Calculations on monoclinic (P21/c) Hf0.5Zr0.5O2 with V on 12.5% of the cation sites and compensating vacancies on 3.12% of the cation sites (stress-free, one quasi-random Zr14Hf13V4O64 cell) with HSE06 on r²SCAN+rVV10 geometries (remark: not checked against measurements) yield an offset of the highest occupied level from that of the polar Pca2_1 phase, aligned at the anions of -0.12 eV and an E_CBM − E_CBM(polar Pca21 phase), aligned at the anions of 0.19 eV. Calculations on antipolar o-ZrO2 (Pbca) with Ce substituted at 6.25% of the cation sites (zero stress, one Zr30Ce2O64 special quasirandom structure (SQS)) with HSE06 on r²SCAN+rVV10 geometries (remark: not checked against measurements) yield an offset of the highest occupied level from that of the polar Pca2_1 phase, aligned at the anions of -0.12 eV and an E_CBM − E_CBM(polar Pca21 phase), aligned at the anions of 0.02 eV. Calculations on Cd-substituted m-phase Hf0.5Zr0.5O2 (P21/c) with a Cd cation fraction of 6.25% and a compensating O-vacancy fraction of 3.12% (zero stress, one Hf15Zr15Cd2O62 special quasirandom structure (SQS)) with HSE06 on r²SCAN+rVV10 geometries (remark: not checked against measurements) yield an offset of the highest occupied level from that of the polar Pca2_1 phase, aligned at the anions of -0.12 eV and an E_CBM − E_CBM(polar Pca21 phase), aligned at the anions of 0.28 eV. With HSE06 on r²SCAN+rVV10 geometries, we obtain for vacancy-compensated N-doped tetragonal Hf0.5Zr0.5O2 (P42/nmc), with N on 6.25% of anion sites and vacancies on 3.12% of O sites (zero stress, one Hf16Zr16O58N4 special quasirandom structure (SQS)) (remark: not checked against measurements) an offset of the highest occupied level from that of the polar Pca2_1 phase, aligned at the anions of 0.01 eV and an E_CBM − E_CBM(polar Pca21 phase), aligned at the anions of 0.26 eV. With HSE06 on r²SCAN+rVV10 geometries, we obtain for tetragonal (P42/nmc) HfO2 with Al on 6.25% of the cation sites and compensating vacancies on 1.56% of the O sites, with the dopants filling adjacent cation planes in turn, normal to the polar phase's b axis (stress-free, Hf30Al2O63 cell) (remark: not checked against measurements) an offset of the highest occupied level from that of the polar Pca2_1 phase, aligned at the anions of -0.09 eV and an E_CBM − E_CBM(polar Pca21 phase), aligned at the anions of 0.51 eV. Calculations on non-polar orthorhombic (Pbcn) HfO2 with Al on 12.5% of the cation sites and compensating vacancies on 3.12% of the O sites, with the dopants filling adjacent cation planes in turn, normal to the polar phase's c axis (stress-free, Hf28Al4O62 cell) with HSE06 on r²SCAN+rVV10 geometries (remark: not checked against measurements) yield an offset of the highest occupied level from that of the polar Pca2_1 phase, aligned at the anions of -0.30 eV and an E_CBM − E_CBM(polar Pca21 phase), aligned at the anions of -0.34 eV. With HSE06 on r²SCAN+rVV10 geometries, we obtain for antipolar orthorhombic (Pbca) ZrO2 with Si on 6.25% of the cation sites and uncompensated vacancies on 1.56% of the O sites (stress-free, one quasi-random Zr30Si2O63 cell) (remark: not checked against measurements) an offset of the highest occupied level from that of the polar Pca2_1 phase, aligned at the anions of -0.90 eV and an E_CBM − E_CBM(polar Pca21 phase), aligned at the anions of -0.18 eV. Calculations on chromium-doped tetragonal Hf0.5Zr0.5O2 (space group P42/nmc) with Cr on 6.25% of its cation sites and compensating vacancies on 1.56% of its O sites (zero stress, one Hf15Zr15Cr2O63 special quasirandom structure (SQS)) with HSE06 on r²SCAN+rVV10 geometries (remark: not checked against measurements; the tetragonal cell is distorted, and is tetragonal only on average) yield an offset of the highest occupied level from that of the polar Pca2_1 phase, aligned at the anions of 0.34 eV and an E_CBM − E_CBM(polar Pca21 phase), aligned at the anions of -0.12 eV. Calculations on monoclinic (P21/c) HfO2 with Y on 12.5% of the cation sites and F on 6.25% of the anion sites (stress-free, one quasi-random Hf28Y4O60F4 cell) with HSE06 on r²SCAN+rVV10 geometries (remark: not checked against measurements) yield an offset of the highest occupied level from that of the polar Pca2_1 phase, aligned at the anions of 0.01 eV and an E_CBM − E_CBM(polar Pca21 phase), aligned at the anions of -0.23 eV. Calculations on m-HfO2 (P21/c) with Zr on 75% of cation sites, layered dopant ordering in contiguous cation planes normal to the polar-phase c axis (unstrained Zr24Hf8O64 supercell) with HSE06 on r²SCAN+rVV10 geometries (remark: not checked against measurements) yield an offset of the highest occupied level from that of the polar Pca2_1 phase, aligned at the anions of 0.01 eV and an E_CBM − E_CBM(polar Pca21 phase), aligned at the anions of -0.27 eV. Calculations on erbium-doped tetragonal ZrO2 (space group P42/nmc) with Er on 12.5% of its cation sites and compensating vacancies on 3.12% of its O sites (zero stress, one Zr28Er4O62 special quasirandom structure (SQS)) with HSE06 on r²SCAN+rVV10 geometries (remark: not checked against measurements; a more distorted form of the stress-free polar phase is lower; 4f levels left out) yield an offset of the highest occupied level from that of the polar Pca2_1 phase, aligned at the anions of -0.03 eV and an E_CBM − E_CBM(polar Pca21 phase), aligned at the anions of 0.59 eV. Calculations on monoclinic (P21/c) ZrO2 with Ga on 6.25% of the cation sites, Sc on 6.25% of the cation sites and compensating vacancies on 3.12% of the O sites (stress-free, one quasi-random Zr28Ga2Sc2O62 cell) with HSE06 on r²SCAN+rVV10 geometries (remark: not checked against measurements; the polar phase is strongly distorted) yield an offset of the highest occupied level from that of the polar Pca2_1 phase, aligned at the anions of 0.07 eV and an E_CBM − E_CBM(polar Pca21 phase), aligned at the anions of -0.16 eV. With HSE06 on r²SCAN+rVV10 geometries, we obtain for HfO2 with the monoclinic P21/c structure and dual cation substitution by Sc (6.25%) and Ta (6.25%) (zero stress, one Hf28Sc2Ta2O64 special quasirandom structure (SQS)) (remark: not checked against measurements) an offset of the highest occupied level from that of the polar Pca2_1 phase, aligned at the anions of 0.04 eV and an E_CBM − E_CBM(polar Pca21 phase), aligned at the anions of -0.12 eV. With HSE06 on r²SCAN+rVV10 geometries, we obtain for tetragonal (P42/nmc) ZrO2 with Sm on 12.5% of the cation sites and compensating vacancies on 3.12% of the O sites (stress-free, one quasi-random Zr28Sm4O62 cell) (remark: not checked against measurements; a more distorted form of the stress-free polar phase is lower; 4f levels left out) an offset of the highest occupied level from that of the polar Pca2_1 phase, aligned at the anions of -0.05 eV and an E_CBM − E_CBM(polar Pca21 phase), aligned at the anions of 0.45 eV. Calculations on non-polar orthorhombic (Pbcn) Hf0.5Zr0.5O2 with W on 6.25% of the cation sites and compensating vacancies on 3.12% of the cation sites (stress-free, one quasi-random Zr15Hf14W2O64 cell) with HSE06 on r²SCAN+rVV10 geometries (remark: not checked against measurements) yield an offset of the highest occupied level from that of the polar Pca2_1 phase, aligned at the anions of -0.24 eV and an E_CBM − E_CBM(polar Pca21 phase), aligned at the anions of 0.04 eV. With HSE06 on r²SCAN+rVV10 geometries, we obtain for Hf0.5Zr0.5O2:La,Ge (antipolar Pbca, La = 6.25% of cations, Ge = 3.12% of cations, compensating V_O = 1.56% of O sites) (zero stress, one Zr15Hf14La2GeO63 special quasirandom structure (SQS)) (remark: not checked against measurements) an offset of the highest occupied level from that of the polar Pca2_1 phase, aligned at the anions of -0.05 eV and an E_CBM − E_CBM(polar Pca21 phase), aligned at the anions of 0.31 eV. With HSE06 on r²SCAN+rVV10 geometries, we obtain for antipolar Pbca ZrO2 co-doped with 12.5% Y on the cation sublattice and 6.25% F on the anion sublattice (zero stress, one Zr28Y4O60F4 special quasirandom structure (SQS)) (remark: not checked against measurements) an offset of the highest occupied level from that of the polar Pca2_1 phase, aligned at the anions of -0.07 eV and an E_CBM − E_CBM(polar Pca21 phase), aligned at the anions of -0.14 eV. Calculations on Be-substituted m-phase HfO2 (P21/c) with a Be cation fraction of 3.12% and a compensating O-vacancy fraction of 1.56% (zero stress, one Hf31BeO63 special quasirandom structure (SQS)) with HSE06 on r²SCAN+rVV10 geometries (remark: not checked against measurements) yield an offset of the highest occupied level from that of the polar Pca2_1 phase, aligned at the anions of 0.04 eV and an E_CBM − E_CBM(polar Pca21 phase), aligned at the anions of 0.03 eV. With HSE06 on r²SCAN+rVV10 geometries, we obtain for Hf0.5Zr0.5O2:Y,Gd (antipolar Pbca, Y = 6.25% of cations, Gd = 6.25% of cations, compensating V_O = 3.12% of O sites) (zero stress, one Hf14Zr14Y2Gd2O62 special quasirandom structure (SQS)) (remark: not checked against measurements; 4f levels left out) an offset of the highest occupied level from that of the polar Pca2_1 phase, aligned at the anions of -0.06 eV and an E_CBM − E_CBM(polar Pca21 phase), aligned at the anions of -0.02 eV. Calculations on Cr-substituted m-phase ZrO2 (P21/c) with a Cr cation fraction of 12.5% and a compensating O-vacancy fraction of 3.12% (zero stress, one Zr28Cr4O62 special quasirandom structure (SQS)) with HSE06 on r²SCAN+rVV10 geometries (remark: not checked against measurements) yield an offset of the highest occupied level from that of the polar Pca2_1 phase, aligned at the anions of -0.11 eV and an E_CBM − E_CBM(polar Pca21 phase), aligned at the anions of -0.09 eV. With HSE06 on r²SCAN+rVV10 geometries, we obtain for cerium-doped tetragonal-phase Hf0.5Zr0.5O2 (P42/nmc), doping level 6.25% of cation sites (zero stress, one Hf15Zr15Ce2O64 special quasirandom structure (SQS)) (remark: not checked against measurements) an offset of the highest occupied level from that of the polar Pca2_1 phase, aligned at the anions of -0.19 eV and an E_CBM − E_CBM(polar Pca21 phase), aligned at the anions of 0.09 eV. With HSE06 on r²SCAN+rVV10 geometries, we obtain for tetragonal (P42/nmc) HfO2 with Ni on 3.12% of the cation sites and compensating vacancies on 1.56% of the O sites (stress-free, one quasi-random Hf31NiO63 cell) (remark: not checked against measurements; the tetragonal cell is distorted, and is tetragonal only on average) an offset of the highest occupied level from that of the polar Pca2_1 phase, aligned at the anions of 0.08 eV and an E_CBM − E_CBM(polar Pca21 phase), aligned at the anions of 0.65 eV. With HSE06 on r²SCAN+rVV10 geometries, we obtain for tetragonal Hf0.25Zr0.75O2 in P42/nmc with non-compensating O vacancies at 4.69% of the O sites (zero stress, one Zr24Hf8O61 special quasirandom structure (SQS)) (remark: not checked against measurements) an offset of the highest occupied level from that of the polar Pca2_1 phase, aligned at the anions of 0.60 eV and an E_CBM − E_CBM(polar Pca21 phase), aligned at the anions of -0.05 eV. Calculations on monoclinic (P21/c) HfO2 with Gd on 6.25% of the cation sites, Ce on 3.12% of the cation sites and compensating vacancies on 1.56% of the O sites (stress-free, one quasi-random Hf29Gd2CeO63 cell) with HSE06 on r²SCAN+rVV10 geometries (remark: not checked against measurements; 4f levels left out) yield an offset of the highest occupied level from that of the polar Pca2_1 phase, aligned at the anions of 0.04 eV and an E_CBM − E_CBM(polar Pca21 phase), aligned at the anions of 0.07 eV.